Simulation summary

compound, space group, method, In quadrupolar coupling constant C_Q (absolute value) [MHz], highest NQR transition frequency for In [MHz]
BaIn2F8, C2/m, r²SCAN, 49.2, 8.15